Simulation summary

When an O atom (bonded to 1 Ga and 2 Zn; to 1 Ga and 3 Zn without the defect; 2.93 Å from the defect) at an O vacancy (charge +2; the missing O was bonded to 1 In and 2 Zn; nearest metals Zn at 2.6 Å, Zn at 2.7 Å, In at 3.1 Å, Zn at 3.5 Å and Ga at 3.6 Å) in amorphous InGaZnO4 (cooled at 270 K/ps) is calculated with HSE06 on r2SCAN geometries (remark: such values missed their lab check; a learned potential made the glass; includes a lasting rearrangement of the glass), the electric quadrupole coupling constant C_Q of the O-17 nucleus is 4.93 MHz.
When an In atom (bonded to 5 O; 2.78 Å from the defect) at interstitial H (charge +1; as a hydroxyl; nearest metals In at 2.7 Å, In at 2.7 Å, Ga at 2.8 Å, In at 2.8 Å and In at 2.9 Å) in amorphous In-Ga oxide (In:Ga = 1:1) is calculated with r2SCAN (remark: such values missed their lab check, which had only other elements; a learned potential made the glass; includes a lasting rearrangement of the glass), the C_Q (e²qQ/h) of ¹¹⁵In is 201 MHz and the asymmetry parameter of the nuclear quadrupole interaction is 0.51.
When the gas-phase protolysis TiBr4 + HCOOH → Ti(HCOO)Br3 + HBr is calculated with PBE0-D3(BJ)//ωB97X-D3(BJ) (remark: the same calculation in ωB97M-V missed its lab check on transition metals' reaction enthalpies), the enthalpy change of the reaction at 298 K is 28.9 kJ/mol.
When the gas-phase dissociation InMe2(PH3) → InMe(PH3) + CH3 is calculated with PBE0-D3(BJ)//ωB97X-D3(BJ) (remark: not checked against measurements), the bond dissociation energy D_0 is 1.22 eV.
We ran HSE06 on a Ga vacancy containing extra H near the interface of amorphous HfO2 on amorphous InGa3Zn2O8 (at a depth of 3.0 Å in amorphous InGa3Zn2O8 from interface 1) (remark: one site in one model; a metastable level; the glass itself may hold the carrier; the passivant doesn't stay bonded at the defect; the defect moves or rebonds away from this site; includes a wider rearrangement of the stack; its depth differs with its charge; this method missed its lab check) and found that its thermodynamic transition level ε(+2/+1) relative to the valence band maximum of amorphous InGa3Zn2O8 is 0.70 eV.
We ran rev-vdW-DF2 on RuCl2* → RuCl* + Cl* on the Al-terminated RuAl(100) surface and found that its Ru–Cl distance in the transition state, breaking bond is 3.13 angstrom, its modulus of the imaginary harmonic frequency of the transition structure on a rigid slab is 68 1/cm, its net QTAIM charge on the adsorbate in the transition state is -3.03 e and its ΔZPE‡ (forward) is -0.02 eV.
We ran r2SCAN+rVV10 on the etch step (*O)2Si(OH)2 + HCl(g) → (*O)SiCl(OH)2 + *OH (HCl breaking the Si-O back bond) on hydroxylated α-quartz SiO2(0001) surface with a geminal silanol density of 9.7 OH/nm² (1.44 nm² slab cell) and found that its qTS(O) of the reacting atom (Bader) is -1.48 e, its qTS(Si) of the reacting atom (Bader) is 3.26 e, its qTS(Cl) of the reacting atom (Bader) is -0.77 e and its qTS(H) of the reacting atom (Bader) is 0.63 e.
We ran optB88-vdW//r2SCAN+rVV10 on the reaction Ru(EtCp)(dmpd) → C14H19Ru* + H* (by C-H scission; Ru(EtCp)(dmpd) = (2,4-dimethylpentadienyl)(ethylcyclopentadienyl)ruthenium) at a full inhibitor layer of acetylacetone (enol) (bound by Hacac → C5H7O2* + ½ H2; 2.5 per nm²), less one molecule per cell, on clean (0001) surface of ruthenium (in-plane cell area 1.57 nm²) (remark: not checked against measurements) and found that its apparent activation energy relative to the separated reactants is -0.38 eV, its barrier height measured from the adsorbed state is 0.79 eV, its inhibitor-induced shift in transition-state energy (inhibited minus uninhibited surface, each at its best site) is 0.67 eV and its ΔEr for forming the adsorbed products from the non-interacting reactants is -1.11 eV.